DFT results

Compound & Symmetry & System & Method & Remark & E$_{f}$ [eV] \\
\hline
hexagonal PbTaS$_{2}$ & P6$_{3}$/mmc & neutral interstitial Ta, 32-site supercell, all Δμ = 0 relative to the elemental phases & r²SCAN & doubtful: it includes the strain energy of another functional's geometry & 2.6 \\
Si6GeC5 & P31m & neutral Si vacancy (site 1 of 3), 36-atom cell, from the pure elements & PBE & - & 2.8 \\